| crystal | case | method | remark | result |
|---|---|---|---|---|
| gaseous SiH2(NHMe2) | name: (dimethylamine)dihydridosilicon | ωB97M-V//ωB97X-D3(BJ) | the ion is at best metastable | Si 3p character of the added electron's orbital in the dissociated anion 99 %; RMS orbital radius r$_{rms}$ of the additional electron in the fragmented negative ion 2.0 Å |
| B3 AlP | substitutional Co on the Al site (Co$_\text{Al}$), charge -1, 3 unpaired electrons, no free-carrier scattering, 1e20 defects/cm³ | HSE06 (partly with r²SCAN force constants) + T-matrix and Boltzmann transport | the same calculation in r2SCAN missed its lab check on dopants that give free carriers; leaves out scattering by the defect's spin or reorientation | mean inverse phonon lifetime at 1 THz from the defect mass difference alone 0.051 ns⁻¹; mean inverse phonon lifetime at 1.5 THz from the defect mass difference alone 0.32 ns⁻¹; mean inverse phonon lifetime at 2 THz from the defect mass difference alone 1.4 ns⁻¹; mean inverse phonon lifetime at 3 THz from the defect mass difference alone 25 ns⁻¹; mean inverse phonon lifetime at 4 THz from the defect mass difference alone 51 ns⁻¹; mean inverse phonon lifetime at 6 THz from the defect mass difference alone 28 ns⁻¹ |
| Ru(0001) (clean surface) | RuO4 adsorbed on a full inhibitor layer of 2,2,6,6-tetramethyl-3,5-heptanedione (enol) (bound by Hthd → C11H19O2* + ½ H2; 1.9 per nm²), 1.57 nm² cell | transition-state theory on r²SCAN+rVV10 | not checked against measurements; the adsorbed precursor is ionized, so this holds only at about one per cell; with estimated vibrations | Arrhenius activation energy for molecular desorption (250 °C) 0.95 eV; log10 of the pre-exponential for desorption of the adsorbed molecule without reaction, in s⁻¹, at 250 °C 15.4; log10 of the rate coefficient for molecular desorption in s⁻¹ at 150 °C 4.1; log10 of the rate coefficient for molecular desorption in s⁻¹ at 250 °C 6.3; log10 of the rate coefficient for molecular desorption in s⁻¹ at 350 °C 7.7 |
| single Cu adatom at a close-packed step on Cu(100) with Ti in every other edge site | - | transition-state theory on PBEsol | the same calculation in r2SCAN+rVV10 missed its lab check on barriers; the added element's arrangement is assumed | jump rate per path parallel to the step at its foot, 25 °C 210000 s⁻¹; jump rate per path parallel to the step at its foot, 100 °C 6e+06 s⁻¹; jump rate per path parallel to the step at its foot, 250 °C 2.7e+08 s⁻¹; jump rate per path parallel to the step at its foot, 400 °C 2.3e+09 s⁻¹ |